{"compound": "a-MoO3 (4.1 OH/nm², model of Mo native oxide) vs. a-SiO2 (4.1 OH/nm²)", "system": "initial uptake of tricarbonyl(trimethylenemethane)ruthenium with no inhibitor, partial pressure of the precursor: 10 Pa", "method": "transition-state theory on r2SCAN+rVV10 (no better than guessing on published processes)", "remark": "this method missed its lab check on sticking probabilities; first steps on ideal surfaces, not a film's selectivity; one patch of a glass that a learned potential made; the limits are for a further step that takes 1 s or no time; the reference surface relaxed to a lower form; the slab has a lower form; this approach missed its lab check on selectivity; uptake on oxidised Mo may be too low", "lower limit of log10 of the uptake rate on oxidised Mo over that on SiO2 (250 °C)": 1.4, "lower limit of log10 of the uptake rate on oxidised Mo over that on SiO2 (350 °C)": -0.6, "upper limit of log10 of the uptake rate on oxidised Mo over that on SiO2 (250 °C)": 2.9, "upper limit of log10 of the uptake rate on oxidised Mo over that on SiO2 (350 °C)": 5.3}